Q: What does r2SCAN+rVV10 give for Fm-3m Ac(111) on P63mc AlN(10-10)?
A: The shortest nearest-neighbor distance across the interface is 2.49 Å and the dipole potential step across the interface is -0.631 eV.

Q: What does r2SCAN+rVV10 with HSE06 band edges give for Hf₃Al₃C₅(0001) on top of cubic CdS(110) (remark: this method failed a lab check: a barrier's change between two metals on one substrate)?
A: The Schottky barrier height for electrons is 0.222 eV and the Schottky barrier height for holes is 1.89 eV.